Simulation summary

compound	space group	system	method	remark	result
rearranged form of bare C54-TiSi2(001), after adsorbing 7.7 Cl per nm²	-	reaction 1/2 Cl2(g) → Cl(surface), A = 1.57 nm² per surface cell	RPBE//r2SCAN+rVV10	not checked against measurements; a rebuilt layer, which a real surface needn't reach	average ΔE of reaction over the coverage range from zero to the present coverage -1.89 eV; average ΔE of reaction over the coverage range from 5.1 per nm² to the present coverage -1.05 eV
single interstitial Mo atom in a-Ta2O5	-	charge: 0, configurational average over supercells	HSE06 on r2SCAN geometries	not checked against measurements; a learned potential made the glass; charge or spin leaves the guest in some cells; a saddle is unconfirmed; an electronic state is unsure	energy barrier to migrate 10 Å from the most stable site 2.10 eV
Si2=N• dangling bond near the Si3N4/polar GaN interfaces	-	1.8 Å into the amorphous Si3N4 from interface 2, the N face, (000-1), of GaN against Si3N4, total charge +1, reaction: among the atoms of N-H + H on an anion, a step that breaks N-H, N-Si and N-H and forms N-H, N-Si and N-H	r2SCAN	one path at one site in one model; a more direct path may be much lower; more than one step, with one saddle converged; not checked against measurements	saddle-point energy referenced to the lone neutral dangling bond, a free H2 molecule and a hole at the GaN VBM -2.34 eV
TaI2 adsorbate on an ε-TaN(10-11) slab with N termination	-	-	rev-vdW-DF2	this method missed its lab check; some starts fell apart, so it may be short-lived	formation energy referenced to solid Ta and gas-phase HI and H2 -3.87 eV
gas-phase oxidative addition Rh(C2H4)2(acac) + H2 → RhH2(C2H4)2(acac)	-	acac: acetylacetonate	PW6B95-D3(BJ)//ωB97X-D3(BJ)	the same calculation in ωB97M-V missed its lab check on transition metals' reaction enthalpies	H(products) − H(reactants) at 298 K 43.7 kJ mol⁻¹
monoclinic HfO2	P21/c	interstitial Mo, charge +1, spin 1/2, about C1 symmetry, nucleus: O with 3 Hf at 2.12 to 2.21 Å and 1 Mo at 2.15 Å, 2.15 Å from the atom with the most spin	HSE06	-	¹⁷O hyperfine coupling (A_xx + A_yy + A_zz)/3 -0.16 MHz; ¹⁷O axial hyperfine parameter b with A∥ = a + 2b -3.32 MHz; C_Q(¹⁷O) -2.42 MHz; electric field gradient asymmetry parameter 0.58; spin density integrated over the atom's Voronoi cell 0.024 electrons; local p-channel spin population (PAW-sphere projection) 0.006 electrons
CoSi2(111) without adsorbates, its outer trilayer consisting of one Co plane between two Si planes	-	surface Si atom (bonded to 3 Co and 3 Si, and to In of the adsorbate; level with the adsorbate-free surface's top heavy atom) beside intact adsorbed InCl3, surface coverage 0.91 nm⁻²	RPBE ΔSCF on r2SCAN+rVV10 geometries	its lab check passed, but had no case like this; at best metastable, as a reacted form is lower	Si 2p3/2 core-level binding energy relative to E_F (calibrated against one experimental peak) 98.89 eV; E_B(Si 2p3/2) − E_B(substrate Si 2p3/2) -0.61 eV
the reaction Ir(CH3CH(CH2)CH3)F5* + H* → IrF5* + CH3CH(CH3)CH3* on Al/Ir-terminated IrAl(110)	-	-	rev-vdW-DF2	this method puts whole depositions too far uphill; a bond is so stretched that an adsorbate may be little more than its pieces	reaction energy E_rxn, non-interacting separate adsorbates -0.46 eV
InGaZnO4 in the amorphous state	-	Zn atom (bonded to 4 O; 2.20 Å from the defect) at an O vacancy (charge 0; the missing O was bonded to 3 In and 1 Zn; nearest metals In at 1.3 Å, In at 2.1 Å, Zn at 2.2 Å, In at 2.9 Å and Ga at 3.0 Å)	LAK on r2SCAN geometries	such values missed their lab check; a learned potential made the glass	⁶⁷Zn NQCC (C_Q) -18.0 MHz
an antiparallel bilayer of GaSe in AbbA CbbC stacking	-	sites lettered from the bottom, anions in capitals	optB86b-vdW	not checked against measurements	VBM relative to the vacuum level above -5.626 eV; CB edge position vs. top vacuum level -4.185 eV
Mo(NH)(OH)Cl adsorbed on Mo/N-terminated β-Mo2N(001)	-	-	rev-vdW-DF2	-	d(N–H) in the adsorbate 1.02 Å; d(Mo–O) in the adsorbate 2.05 Å; d(O–H) in the adsorbate 0.98 Å
wurtzite cadmium selenide	No. 186	zirconium-on-cadmium substitution (Zr_Cd)	DD-RSH-CAM	spin-orbit coupling matters here, and is left out; less sure for a partly filled d or f shell	(2+/+) level relative to the valence band maximum 1.70 eV; (2+/+) level's depth below the conduction band minimum 0.41 eV